| crystal | system | method | remark | decadic logarithm of the barrier-crossing frequency per vacant site in s⁻¹ from the gas at 1 Torr and 25 °C | decadic logarithm of the barrier-crossing frequency per vacant site in s⁻¹ from the gas at 1 Torr and 250 °C | decadic logarithm of the barrier-crossing frequency per vacant site in s⁻¹ from the gas at 1 Torr and 600 °C | common logarithm of the rate coefficient in s⁻¹ for crossing the barrier from the adsorbed state at 25 °C | common logarithm of the rate coefficient in s⁻¹ for crossing the barrier from the adsorbed state at 250 °C | common logarithm of the rate coefficient in s⁻¹ for crossing the barrier from the adsorbed state at 600 °C |
|---|---|---|---|---|---|---|---|---|---|
| α-cristobalite SiO2(101) with 4.9 single silanols per nm² | etch step (*CH2)Si(CH3)3 + H2O(g) → *CH3 + Si(CH3)3(OH)(g) (H2O breaking the last Si-C back bond), 1.63 nm² cell | transition-state theory on HSE06-D3(BJ)//r²SCAN+rVV10 | r2SCAN+rVV10 missed its lab check on barriers | -26.3 | -14.7 | -8.4 | -24.8 | -9.3 | -1.0 |